alpha-aluminum(III) oxide (space group R-3c), Y_{Al}-Zr_{Al} associate, charge -1, spin 1, about C1 symmetry, nucleus: O with 2 Al at 1.74 to 1.83 Å, 1 Zr at 2.10 Å and 1 Y at 2.21 Å, 2.1 Å from the atom with the most spin | PBEsol on HSE06 geometries | a_iso(¹⁷O): 4.28 MHz | electron–nuclear dipolar coupling constant T for ¹⁷O (A∥ = A_iso + 2T): 1.55 MHz | ¹⁷O quadrupolar coupling constant CQ: -2.02 MHz | spin-up minus spin-down electron count in the atom's Voronoi cell: 0.100 electrons
baddeleyite-type hafnium(IV) oxide, Sc_{Hf}-W_{Hf} associate, charge -1, spin 1, about C1 symmetry, nucleus: O with 1 W at 1.99 Å, 1 Hf at 2.03 Å and 1 Sc at 2.17 Å, 1.99 Å from the atom with the most spin | PBEsol on HSE06 geometries | a_iso(¹⁷O): 1.11 MHz | electron–nuclear dipolar coupling constant T for ¹⁷O (A∥ = A_iso + 2T): -2.55 MHz | ¹⁷O quadrupolar coupling constant CQ: -2.12 MHz | spin-up minus spin-down electron count in the atom's Voronoi cell: 0.068 electrons